Calculated properties

With HSE06-D3(BJ)//r²SCAN+rVV10, we obtain for the reaction CCTBA → CO* + C11H10Co2O5* (dissociative adsorption) on bare (1̄11) surface of monoclinic HfO₂ (1.31 nm² slab cell) (remark: r2SCAN+rVV10 missed its lab check on barriers; a higher saddle may lie on the way; a lower path may exist; its electronic state is in doubt) an energy barrier of the reverse step of 1.09 eV.
With r²SCAN+rVV10, we obtain for the etch step (*Si)2SiBr2 + Br(g) → (*Si)SiBr3 + *Si• (Br• breaking the Si-Si back bond; once the site has reacted with 1 Br2) on Si(100)-(2×1) surface with every surface dimer terminated by one Br per atom (lateral cell area of 1.18 nm²) (remark: this method missed its lab check on barriers; includes the strain of a crowded layer; its electronic state is in doubt; one ligand starts as a bridge to another atom; other bonds change too; semilocal DFT tends to lower or remove radicals' barriers) an Eb,rev of 1.52 eV.
Calculations on the reaction O-H* + BCl3 → O-BCl2* + HCl (first ligand exchange) on chlorinated α-Al2O3(0001), with 5.1 terminal Cl and 5.1 bridging OH per nm² (1.37 nm² cell) with HSE06-D3(BJ)//r²SCAN+rVV10 (remark: r2SCAN+rVV10 missed its lab check on barriers; other bonds change too) yield an Ea,rev (from adsorbed products) of 0.87 eV.
Calculations on the reaction SiMe3(NMe2) → SiMe3* + NMe2* (dissociative adsorption) on bare α-quartz SiO2(0001), closed by siloxane bridges (1.44 nm² slab cell) with RPBE//r²SCAN+rVV10 (remark: r2SCAN+rVV10 missed its lab check on barriers; another bond may react more easily; may be largely strain) yield an energy barrier of the reverse step of 0.13 eV.
Calculations on trivalent Si center back-bonded to two Si atoms and one O atom near the Si(001)/HfO₂ interface (0.4 Å into the Si from interface 1, the upper (001) face of Si against HfO2, total charge 0, reaction: Si• + NH3 → Si-NH2 + H) with LC-ωPBE (remark: one path at one site in one model; the bonds that change differ from those named; the released atom ends up bonded, not free; the products have a lower arrangement; not checked against measurements) yield an ETS − EFS of 0.56 eV.
With HISS, we obtain for a Si₂Ge-back-bonded Ge dangling bond near the interface of SiO₂ with strain-free Si₀.₅Ge₀.₅(001) (0.5 Å into the Si0.5Ge0.5 from interface 2, total charge 0, reaction: Ge-H → H in one of that atom's back bonds) (remark: one path at one site in one model; the products have a lower arrangement; the same calculation in HSE06 missed its lab check) an ETS − EFS of 0.10 eV and an energy change of the reaction (products minus reactants) of 1.56 eV.
Calculations on the reaction N-H* + Cu(acac)2 → N-Cu(acac)* + Hacac (first ligand exchange) on β-Si3N4(0001) with 6.0 NH2 and 6.0 NH per nm² (1.50 nm² cell) with HSE06-D3(BJ)//r²SCAN+rVV10 (remark: r2SCAN+rVV10 missed its lab check on barriers; a higher saddle may lie on the way; the saddle covers only a later part of the step; the saddle covers only part of the step) yield an activation energy of the reverse reaction starting from the adsorbed products of 0.00 eV.
With r²SCAN+rVV10, we obtain for a regular Si-Si bond near the interface of SiO2 on relaxed Si0.25Ge0.75(001) (0.7 Å into the Si0.25Ge0.75 from interface 2, total charge 0, reaction: Si-Si + H2O → Si-OH + H-Si) (remark: one path at one site in one model; the bonds that change differ from those named; not checked against measurements) an ETS − EFS of 1.53 eV.